First-principles data

Calculations on an In-site vacancy near the interface of Al₂O₃ atop In-terminated InP(001) (d = 1.2 Å from interface 1 on the InP side, upper InP (001) face with cation termination contacting Al₂O₃, 2×O + 2×P coordination) with TASK (remark: one site in one model; a metastable level in HSE06; the same calculation in HSE06 missed its lab check) yield a -1/-2 trap level above the InP valence band edge of 1.56 eV and a -2/-3 trap level above the InP valence band edge of 1.51 eV.